Simulation summary

WC run on La6IrO12 (space group R-3), +3% biaxial strain in the (0001) plane finished: magnetic moment = 0.16 Bohr magnetons per atom
r2SCAN run on TiVO4 (space group P212121) finished: magnetic moment = 0.17 Bohr magnetons per atom
PBEsol run on Cu2MnSiS3Se (space group Cm), under 5 GPa finished: magnetic moment = 0.62 Bohr magnetons per atom
HSEsol run on Mn2IrRu2PtAl2 (space group P-4m2), on the lattice of Mn2IrCo2PtAl2 finished: magnetic moment = 0.93 Bohr magnetons per atom
PBEsol run on PbMn2SeTe2 (space group P3m1) (remark: not the ground state) finished: magnetic moment = 1.62 Bohr magnetons per atom
r2SCAN run on Sm2ZnSi (space group P4/mmm) finished: magnetic moment = 2.92 Bohr magnetons per atom
PBEsol run on WCo6Al5 (space group Cmmm), ↑↓↑↓ spin stacking of (001) planes finished: magnetic moment = 0.00 Bohr magnetons per atom
PBEsol run on Mo3Co3Pt (space group R3m), under 8 GPa finished: magnetic moment = 0.32 Bohr magnetons per atom